compound, system, method, remark, mean N–Hf bond distance between adsorbate and surface [Å], mean Bader charge of the largest adsorbed fragment of a molecule [e], dipole moment change per cell with respect to the uninhibited surface (positive end outward = positive) [e Å]
amorphous HfO2 surface with an OH density of 6.7 nm⁻², "full inhibitor layer of 1,2,4-triazole (bound by triazole + OH* → C2H2N3* + H2O), 1.19 nm² surface unit cell, packing density 4.2 molecules/nm²", r²SCAN+rVV10, one patch of a glass that a learned potential made, 2.35, -0.71, -0.73